First-principles data

Compound  Symmetry  Case  Functional  Remark  Result
tetragonal (P42/nmc) Hf0.5Zr0.5O2 with Ge on 6.25% of the cation sites  -  clamped to the polar phase's (111) plane at +3% biaxial strain, in its own lowest orientation, one quasi-random Hf15Zr15Ge2O64 cell  DFT (r2SCAN)  not checked against measurements; the tetragonal cell is distorted, and is tetragonal only on average  ⟨ε∞⟩ 4.78
bare Ru(0001)  -  reaction HfCl4 → HfCl3* + Cl* at a full inhibitor layer of benzaldehyde (bound by benzaldehyde → C7H5O* + ½ H2; 2.5 per nm²), less one molecule per cell,, 1.57 nm² cell  r2SCAN+rVV10  not checked against measurements; other bonds change too; the inhibitors move aside, over an unknown barrier  E(adsorbed products) − E(separated reactants) -1.81 eV
reaction in which H2O2 in water oxidizes the silicon–tin bond of the SiGeSn model cluster SiH2(OH)-SnH3  -  1 M etchant, +3 explicit H2O, multi-step oxidation  PBE0-D3(BJ)/SMD//B3LYP-D4  this method missed its lab check; a lower path may exist  ΔG‡ at 25 °C (maximum rise in G from the reactants or any prior minimum) 73.6 kJ/mol; log10 of the Eyring rate constant per bond (s⁻¹) at 25 °C and 1 M etchant -0.1
p(2×2)-reconstructed Si(100) slab (initially adsorbate-free, tilted dimers) with Cl added at a surface density of 1.7 nm⁻²  -  recoil ejection of SiCl from the surface, recoil: 9.227 eV to whole SiCl, direction: outward normal, Si-Si bonds to surface: 3, depth of group's Si below highest atom: 1.93 Å, cell: 1.18 nm², temperature: 0 K, one trajectory  r2SCAN molecular dynamics  -  PE gain (t = 9.84 fs) 0.92 eV; PE gain (t = 20.49 fs) 2.71 eV; PE gain (t = 34.32 fs) 4.55 eV; PE gain (t = 50.8 fs) 5.56 eV; PE gain (t = 68.78 fs) 6.22 eV; PE gain (t = 90.39 fs) 6.38 eV
alpha-Si3N4  -  interstitial magnesium  hybrid DFT (HSE06)  a lower state may be missing; the host's gap may be too narrow; this method missed its lab check  trap level Et − Ev (2+/0) 4.19 eV; trap depth Ec − Et (2+/0) 1.95 eV
a-In-Ga-O (cation ratio In:Ga = 1:2)  -  24 In atoms, quenched sample no. 1, free of defects  r2SCAN with semicore states  such values missed their lab check, which had only other elements; a learned potential made the glass  mean absolute C_Q(¹¹⁵In) (all sites) 251 MHz; mean abs(C_Q) of ¹¹⁵In (10 sites, In–O CN = 5) 267 MHz; mean abs(C_Q) of ¹¹⁵In (11 sites, In–O CN = 6) 241 MHz
non-crystalline Al2O3 carrying 7.2 OH per nm² of surface  -  C atom (bonded to H and 2 C; one of 4 alike) of intact adsorbed benzotriazole, adsorbed at a surface density of 0.90 × 10¹⁴ per cm²  PBEsol ΔSCF on r2SCAN+rVV10 geometries  not checked against measurements; one small patch, and a learned potential made the glass; the surface is metastable, as it has a lower form  core-level C 1s binding-energy shift (relative to C bonded to H and 2 C in gaseous benzotriazole, 1.38 and 1.40 Å from its heavy neighbours) -0.04 eV
gaseous TaCl4(O2CH)  -  name: tetrachloro(formato)tantalum  ωB97M-V without VV10//ωB97X-D3(BJ)  not checked against measurements  static isotropic electronic polarizability α_iso 17.4 Å3
MgAg2Zn  Fm-3m  -  r2SCAN+SOC  not checked against measurements  specific Sharvin conductance, (001) plane 0.845 ×10¹⁵ S/m²; specific Sharvin conductance, (110) plane 0.831 ×10¹⁵ S/m²; specific Sharvin conductance, (111) plane 0.869 ×10¹⁵ S/m²; ⟨G/A⟩ in the ballistic limit, averaged over all plane normals 0.847 ×10¹⁵ S/m²
aqueous ligand exchange reaction [Sn(OH)6]²⁻ + H4SiO4 → [Sn(H3SiO4)(OH)5]²⁻ + H2O  -  ligand, in any protonation state: silicate  r2SCAN-D4/SMD//B3LYP-D4 with 12 explicit outer waters  not checked against measurements, and ωB97M-V/SMD's mean absolute error on binding constants is 1.8 log units  decadic logarithm of Keq at 25 °C 3.6
surface decomposition of SiCl3CH3* to SiCl2CH3* + Cl* on the Si termination of NiSi2(111)  -  -  r2SCAN+rVV10//rev-vdW-DF2  not checked against measurements  ΔEr (each adsorbed species calculated separately) -1.02 eV
CCHCHCHC(a) → CCHCHCC(a) + H(a) on RhAl(110)-Al/Rh  -  -  harmonic transition-state theory on r2SCAN+rVV10//rev-vdW-DF2  the same calculation in rev-vdW-DF2 missed its lab check on barriers  log10(kf/s⁻¹) at 200 °C -4.6; log10(kf/s⁻¹) at 300 °C -1.5; log10(kf/s⁻¹) at 400 °C 0.7; log10 of the reverse rate constant in s⁻¹ at 300 °C, per site at unit coverages 1.5